r2SCAN meta-GGA predicts that Ni6Ga8Si (R-3, No. 148) has a Bader volume averaged over Ni sites of 12.7 Å3, a Bader volume averaged over Ga sites of 14.0 Å3 and a Bader volume averaged over Si sites of 13.1 Å3. r2SCAN meta-GGA predicts that SrCa2Au2 (Cmc2_1, No. 36) has a plasma frequency of 2.88 eV, a v_F,rms of 4.29 ×10⁵ m/s, a resistivity–mean free path product (ρλ) of 27.6 ×10⁻¹⁶ Ω m², a min. plasma freq. of 2.80 eV, a largest principal plasma frequency of 3.01 eV and a resistivity–mean free path product along the best axis of 24.8 ×10⁻¹⁶ Ω m².